First-principles data

Compound & Space group & Case & Theory & Remark & ∫(ρ↑ − ρ↓) dV over the atom's Voronoi cell [electrons] \\
\hline
monoclinic hafnia & #14 & Ta_Hf–Sn_Hf pair, charge 0, spin 1/2, about C1 symmetry, nucleus: Ta with 7 O at 1.92 to 2.21 Å, part of the defect, 3.45 Å from the atom with the most spin & PBEsol on HSE06 geometries & this charge is never the stable one & 0.101 \\